Compound  Symmetry  Case  Theory  Result
Cu3TaSe3S  R3m  +1.5% biaxial strain in the (11-20) plane, other dimensions held  DFT (PBEsol)  mean distance to the nearest neighbour 2.360 Å; shortest distance from S to its first shell of neighbours 2.310 Å; longest distance from S to its first shell of neighbours 2.318 Å
LaZn3Si2  P6/mmm  started as P63/mcm  MACE-MPA-0 (machine-learned potential)  volume 18.2 Å³/atom
Fe3PtPdNi  Amm2  -  DFT (PBE)  magnetic moment 1.66 μB/atom
ordered Cd0.75Zn0.25S0.5Se0.5  Cmm2  -  PBEsol+D3(BJ)  electron effective mass 0.09 m_e